{"formula": "B1 Co1 Fe1 (113)", "sg": "Fmmm", "xc": "r2SCAN", "surface energy [J/m2]": 2.6}
{"formula": "Cu1 F6 Ta1 (001)", "sg": "P42/mcm", "xc": "r2SCAN+rVV10", "remark": "perhaps lowered by a distortion", "surface energy [J/m2]": 0.2}
{"formula": "TbPt3Zn2", "sg": "P63/mmc", "case": "(10-13) surface", "xc": "r2SCAN", "surface energy [J/m2]": 1.5}
{"formula": "Co1 Ga2 (100)", "sg": "P4/mmm", "case": "spin-unpolarized", "xc": "r2SCAN+rVV10", "surface energy [J/m2]": 1.5}